{"formula": "Ag2NiGe2O6", "sg": "Fdd2", "xc": "PBE+U", "largest local spin magnetic moment μ_spin [μ_B]": 1.780}